B2 LaMg (No. 221) / r²SCAN / energy of formation -0.1 eV per atom [observed: formation enthalpy -5.7 kcal/mol (298 K)]
cubic Br12Cs4GePb3 (No. 229) / LAK / energy of formation -1.6 eV per atom
trigonal lanthanum bismuth indium oxide (LaBiIn2O6) (No. 164) / MACE-MPA-0 (machine-learned potential) / energy of formation -2.1 eV per atom
orthorhombic Hf2NS (No. 25) / MS2 / energy of formation -1.4 eV per atom
monoclinic GeHfSi3Ta3 (No. 6) / GGA-PBE / energy of formation -0.4 eV per atom
tetragonal Al5AsP4 (No. 82) / r²SCAN / energy of formation -0.7 eV per atom
orthorhombic indium vanadium cobalt hydride (InV2CoH6) (No. 38) / DFT-LDA / energy of formation -0.1 eV per atom
cubic platinum iridium silicide (PtIrSi) (No. 216) / optB88-vdW (remark: doubtful: it includes the strain energy of another functional's geometry) / energy of formation -0.6 eV per atom
InGa5P6 (Cm) / DFT-LDA (remark: doubtful: it includes the strain energy of another functional's geometry) / energy of formation -0.3 eV per atom
trigonal barium strontium hafnium oxide (BaSr2Hf3O9) (No. 164) / MACE-MPA-0+D3(BJ) (machine-learned potential) / energy of formation -3.6 eV per atom
tetragonal Pt2IrIn intermetallic (No. 123) / MACE-MPA-0 (machine-learned potential) / energy of formation -0.2 eV per atom
trigonal gallium aluminum nitride (GaAlN2) (No. 156), P3m1 order with 33% unlike pairs / GGA-PBE (remark: doubtful: it includes the strain energy of another functional's geometry) / energy of formation -0.8 eV per atom
trigonal Mo2Re2S7Se (No. 156) / PBE+D3(BJ) / energy of formation -0.7 eV per atom
monoclinic yttrium lutetium tantalum oxide (YLuTa2O8) (No. 3) / r²SCAN (remark: doubtful: it includes the strain energy of another functional's geometry) / energy of formation -3.6 eV per atom
tetragonal Ge2SiSn (No. 115) / DFT-LDA (remark: doubtful: it includes the strain energy of another functional's geometry) / energy of formation 0.1 eV per atom
trigonal lead zinc sulfide (PbZn5S6) (No. 156) / GGA-PBE / energy of formation -0.7 eV per atom